Ga_Zn at the 180° (21-30) domain wall in wurtzite ZnO, IDB* with kinks 2.5 u.c. apart, migration step = shift of the existing kinks, q = +1, A_wall = 89 Å² per defect; r2SCAN+rVV10; smallest Ga bond length, most stable domain-wall configuration 1.85 Å; AIM charge of Ga (Bader partitioning) at its optimal site at the domain wall 1.91 e; shortest bond distance around Ga in the more stable domain 1.86 Å; Bader atomic charge of Ga in the domain where it is most stable 1.91 e